DFT results

With GGA-PBE, we obtain for AgLi<sub>4</sub>F<sub>5</sub> [C2/m, monoclinic] (under biaxial strain of +0.75% in the (001) plane) (remark: doubtful) a hole conductivity effective mass (directional harmonic mean) of 8.486 m₀.